DFT results

With HSE06 on r2SCAN geometries, we obtain for an O atom (bonded to 2 In and 1 Zn; 3.89 Å from the defect) at an O vacancy holding two H (charge +2; as one H on metal and a hydroxyl; the missing O was bonded to 2 Ga and 1 Zn; nearest metals Ga at 1.8 Å, Zn at 2.0 Å, Ga at 2.7 Å, Zn at 3.1 Å and Zn at 3.6 Å) in a-InGaZnO₄ at a low density of 5.24 g/cm³ (remark: such values missed their lab check; a learned potential made the glass) a quadrupole coupling C_Q of ¹⁷O of 3.95 MHz.